First-principles data

Formula, System, Functional, Remark, "Energy change from the bare film (per pair of charges put on the faces, negative if favorable) [eV]"
"free-standing ZrO2 slab (parent phase: polar orthorhombic Pca21, orientation: (001), cation layers: 8)", "P ∥ c, 1×2 cell, 1 O²⁻ moved (P− face → P+ face) per 53 Å²", r2SCAN on r2SCAN+rVV10 geometries, "not checked against measurements; rough, as the bare film leaves this phase", 2.484